DFT results

- MgVRu$_2$ in Fm-3m: r2SCAN atomic volume 13.8 Å^3/atom
- Mg$_3$Pt$_3$Ge$_4$ in Im-3m: r2SCAN ρ 8.82 g cm⁻³, energy relative to competing phases 55 meV atom⁻¹, cohesion energy 4.30 eV atom⁻¹, density of states at the Fermi level 0.21 per eV per atom
- Na$_2$YSbO (001) surface in P4/mmm: r2SCAN specific surface energy 0.65 J m-2
- TlBa3In2O3 in Pmma: r2SCAN ρ 6.96 g cm⁻³, energy relative to competing phases 101 meV atom⁻¹, cohesion energy 4.15 eV atom⁻¹, density of states at the Fermi level 0.14 per eV per atom
- MgNiO$_2$ in P4$_2$/mmc: Boltzmann equation in r2SCAN+U average phonon linewidth-to-frequency ratio at 300 K from the Boltzmann transport equation with r2SCAN+U 1.01 %
- ScHf$_2$N$_3$ in P6$_3$/mmc: r2SCAN shear modulus μ 166 GPa, Young's modulus 408 GPa
- NaLuO2 in R-3m: r2SCAN formation energy from the elements -3.06 eV atom⁻¹
- CuPtO$_2$ in Pmna, temperature: 300: r2SCAN+U four-phonon contribution to the total scattering rate of heat-carrying phonons at 300 K (BTE, r2SCAN+U) 14.0 %, thermal-conductivity-weighted median phonon mean free path Λ$_{50}$ at 300 K (Boltzmann transport, r2SCAN with Hubbard U) 193.4 nm, gain in phonon thermal conductivity at 300 K with a single isotope per element (r2SCAN with a Hubbard U) 2.3 %
- CoTi$_4$N$_3$ in P6$_3$/mmc: r2SCAN (remark: the magnetic order is undecided) net magnetic moment μ 0.00 μB per atom
- Ga2GeTe4 in I4: r2SCAN+rVV10 bulk modulus B 26 GPa
- InAl2BiSb2 in P3m1, (11-22) surface: r2SCAN+rVV10 specific surface energy 0.70 J m-2
- Fe5OsBe4Si6 in P4/mmm: PBEsol shear modulus μ 161 GPa, Young's modulus 392 GPa
- MgHg$_2$ZnSe$_4$ in I-42m, temperature: 300: r2SCAN+rVV10 largest principal value of the r2SCAN BTE lattice thermal conductivity tensor at 300 K 1.26 W/(m·K), average lattice thermal conductivity κ$_L$ at 300 K without isotope scattering (Boltzmann transport equation, r2SCAN) 1.05 W/(m·K), Γ$_{4ph}$/Γ$_{total}$ of heat-carrying phonons (r2SCAN+vdW, 300 K) 37 %, κ-weighted median phonon MFP (r2SCAN, BTE, 300 K) 6.8 nm, aa component of the lattice thermal conductivity tensor at 300 K (BTE with r2SCAN force constants) 1.26 W/(m·K), BTE-calculated b-direction phonon thermal conductivity κ$_{ph}$ at 300 K in r2SCAN 1.26 W/(m·K)
- Mg$_6$TiO$_8$ in Fm-3m: HSE06 formation energy from the elements -2.87 eV atom⁻¹
- AgAuInGaTe$_3$Se in P1: r2SCAN ρ 6.41 g cm⁻³, cohesion energy 2.96 eV atom⁻¹
- ZnAl$_2$SnP$_4$ in I-4: r2SCAN calculated bandgap energy 1.58 eV